First-principles data

r2SCAN+rVV10 predicts that an In atom (bonded to 3 C, and to Co of the surface) of intact adsorbed InMe3 on bare CoSi2(111), ending in a Si-Co-Si trilayer (coverage 0.91 per nm²) (remark: at best metastable, as a reacted form is lower) has a bonded In–C distance of 2.21 Å, an In–Co bond length to the surface of 2.98 Å and a z coordinate relative to the highest non-hydrogen atom of the slab without adsorbate of 2.3 Å.